{"formula": "hafnium(IV) sulfide (HfS₂)", "case": "tellurium replacing sulfur in a sheet, substituted fraction x = 1/24", "xc": "HISS", "electron affinity [eV]": 4.91}
{"formula": "Be1 S2 Zn1", "case": "(11-20) slab, film thickness ~7 Å, {110}-oriented with respect to the parent cubic axes", "xc": "PBEsol+D3(BJ)", "electron affinity [eV]": 3.28}